Computed values

When Ba on Al's site in Ga3AlP4 in P-43m (an ordered alloy) is calculated with r²SCAN (remark: this charge state isn't settled), the nearest-neighbour Ba–P distance, charge state +2 is 2.93 angstrom, the Ba displacement from the ideal lattice site, charge state +2 is 1.00 angstrom, the nearest-neighbour Ba–P distance, charge state +1 is 2.76 angstrom and the Ba displacement from the ideal lattice site, charge state +1 is 0.91 angstrom.